Calculated properties

Calculations on a Ti atom (bonded to 5 N at 2.02 to 2.17 Å and 1 O at 2.18 Å; bonded to the added O; 4.2 Å into the electrode from the electrode's outer plane) at O on N's site (4.2 Å into the electrode from the electrode's outer plane) in a stack of TiN(001)–monoclinic HfO₂(010)–TiN(001) sandwich structure with PBEsol ΔSCF on r²SCAN geometries (remark: atoms' shifts narrowly missed their lab check; one small model of the interface; the stack has a lower, rebuilt form) yield a core-level Ti 2p binding-energy shift (relative to the same atom without the defect) of -0.01 eV, an initial-state part of the Ti 2p shift (relative to the same atom without the defect) of 0.03 eV and a final-state (screening) part of the Ti 2p shift (relative to the same atom without the defect) of -0.04 eV.